{"formula": "Mn2O6SnZn", "sg": "R3", "xc": "r2SCAN+U", "average on-site force constant of Zn [N/m]": 115, "average on-site force constant of Mn [N/m]": 290, "average on-site force constant of Sn [N/m]": 416, "average on-site force constant of O [N/m]": 193}
{"formula": "BeS4Zn3", "sg": "P-43m", "xc": "r2SCAN meta-GGA", "average on-site force constant of Zn [N/m]": 119, "average on-site force constant of Be [N/m]": 115, "average on-site force constant of S [N/m]": 166}
{"formula": "AgBa4O12Sb3", "sg": "Im-3m", "xc": "r2SCAN meta-GGA", "average on-site force constant of Ag [N/m]": 120, "average on-site force constant of Ba [N/m]": 90, "average on-site force constant of Sb [N/m]": 519, "average on-site force constant of O [N/m]": 159}
{"formula": "tetragonal sodium tetrathiophosphate", "xc": "r2SCAN meta-GGA", "average on-site force constant of Na [N/m]": 30, "average on-site force constant of P [N/m]": 371, "average on-site force constant of S [N/m]": 135}
{"formula": "Ba(OH)2·H2O", "sg": "Pmc21", "xc": "r2SCAN+rVV10", "average on-site force constant of Ba [N/m]": 111, "average on-site force constant of O [N/m]": 371, "average on-site force constant of H [N/m]": 247}
{"formula": "CaFGe", "sg": "R-3m", "xc": "r2SCAN meta-GGA", "average on-site force constant of Ca [N/m]": 87, "average on-site force constant of Ge [N/m]": 148, "average on-site force constant of F [N/m]": 68}
{"formula": "AlLaPt", "sg": "Pnma", "xc": "r2SCAN meta-GGA", "average on-site force constant of La [N/m]": 101, "average on-site force constant of Pt [N/m]": 87, "average on-site force constant of Al [N/m]": 91}
{"formula": "elpasolite Cs2NaBiF6", "sg": "Fm-3m", "xc": "r2SCAN meta-GGA", "average on-site force constant of Cs [N/m]": 33, "average on-site force constant of Na [N/m]": 56, "average on-site force constant of Bi [N/m]": 242, "average on-site force constant of F [N/m]": 56}
{"formula": "AlAsO4", "sg": "I-4", "xc": "r2SCAN meta-GGA", "average on-site force constant of Al [N/m]": 455, "average on-site force constant of As [N/m]": 873, "average on-site force constant of O [N/m]": 335}
{"formula": "Zn2Te3O8", "sg": "C2/c", "xc": "r2SCAN meta-GGA", "average on-site force constant of Zn [N/m]": 140, "average on-site force constant of Te [N/m]": 437, "average on-site force constant of O [N/m]": 210}
{"formula": "BaLu2S4", "sg": "Pnma", "xc": "r2SCAN meta-GGA", "average on-site force constant of Ba [N/m]": 80, "average on-site force constant of Lu [N/m]": 135, "average on-site force constant of S [N/m]": 105}
{"formula": "O6RuSr4", "sg": "R-3c", "xc": "r2SCAN meta-GGA", "average on-site force constant of Sr [N/m]": 130, "average on-site force constant of Ru [N/m]": 475, "average on-site force constant of O [N/m]": 138}
{"formula": "FKO6Te3", "sg": "R-3", "xc": "r2SCAN meta-GGA", "average on-site force constant of K [N/m]": 32, "average on-site force constant of Te [N/m]": 405, "average on-site force constant of O [N/m]": 194, "average on-site force constant of F [N/m]": 48}
{"formula": "AlFO3Sr2", "sg": "P4/nmm", "xc": "r2SCAN meta-GGA", "average on-site force constant of Sr [N/m]": 146, "average on-site force constant of Al [N/m]": 332, "average on-site force constant of O [N/m]": 199, "average on-site force constant of F [N/m]": 49}
{"formula": "wurtzite CdSe", "sg": "P63mc", "xc": "r2SCAN+rVV10", "average on-site force constant of Cd [N/m]": 89, "average on-site force constant of Se [N/m]": 118}
{"formula": "AsBiCa3", "sg": "Pmmn", "xc": "r2SCAN+rVV10", "average on-site force constant of Ca [N/m]": 66, "average on-site force constant of Bi [N/m]": 72, "average on-site force constant of As [N/m]": 91}